DFT results

RPBE//rev-vdW-DF2 predicts that the dissociation of adsorbed H₂O into adsorbed OH and H on CH₂CHCH₂-precovered Ir(211) (1.8 CH₂CHCH₂ per nm²) (lateral cell area: 1.09 nm²) has an activation barrier from the adsorbed reactant of 0.45 eV, a reverse activation barrier from the separately adsorbed products of 1.14 eV and an energy of the transition state less that on the clean surface, both relative to the gas of 0.05 eV. r²SCAN on HSE06 geometries predicts that Si_C-v_C in diamond (carbon) (charge 0, spin 1, about D3d symmetry, nucleus: C with 4 C at 1.54 to 1.56 Å, 2.49 Å from the atom with the most spin, mean of 6 alike) (remark: in a test radical the isotropic part was over 25% off the all-electron value) has an isotropic ¹³C hyperfine coupling a of 4.17 MHz and an axial ¹³C hyperfine coupling b (A∥ = a + 2b) of 1.14 MHz.